DFT results

Ca replacing Ba (Ca$_{\mathrm{Ba}}$) in rhombohedral BaO$_3$Ti was studied in DD-RSH-CAM, where its distance from the Ca atom to its nearest neighbour, O (charge +3) equals 2.41 Å, its displacement of the Ca atom from the lattice site (charge +3) equals 0.39 Å, its distance from the Ca atom to its nearest neighbour, O (charge 0) equals 2.43 Å and its displacement of the Ca atom from the lattice site (charge 0) equals 0.30 Å.